{"compound": "Co on Mo's site beside a vacancy of Se in free-standing monolayer 2H-MoSe2", "method": "r2SCAN+rVV10", "thermodynamically stable charge state with the Fermi level at mid-gap [e]": 0.00}
{"compound": "In-Zn-O in the amorphous phase (In:Zn at. ratio 1:5)", "system": "O atom (bonded to 1 In and 3 Zn; 1.93 Å from the defect) at interstitial H (charge -1; as a hydroxyl; nearest metals Zn at 2.2 Å, Zn at 2.3 Å, Zn at 2.4 Å, Zn at 2.4 Å and Zn at 2.5 Å)", "method": "HSE06 on r2SCAN geometries", "remark": "such values missed their lab check; a learned potential made the glass; metals trap two of the electrons, and in HSE06 such forms are almost never as stable as charge +1; includes a lasting rearrangement of the glass", "¹⁷O quadrupole coupling constant (C_Q) [MHz]": 1.42}
{"compound": "α-quartz GeO2", "space_group": "P3_121, No. 152", "system": "Ni(i) center", "method": "DD-RSH-CAM", "remark": "a lower state may be missing; this method missed its lab check on levels", "300 K emission peak width (FWHM) for capture of a VBM hole by the +1 charge state [eV]": 0.75}
{"compound": "corundum (Al2O3)", "system": "C(Al)-Ga(Al) associate, charge +2, C1 symmetry, atom: the defect's C, with 3 O as neighbours", "method": "r2SCAN", "remark": "a nearby empty level may soften the modes too much", "highest single-atom vibrational wavenumber with all other atoms frozen [cm^-1]": 1245, "Einstein-oscillator wavenumber ν̃_E for one atom vibrating along its second-stiffest axis in an otherwise rigid lattice [cm^-1]": 1216, "lowest vibrational wavenumber from the single-atom partial Hessian (all other atoms frozen) [cm^-1]": 726}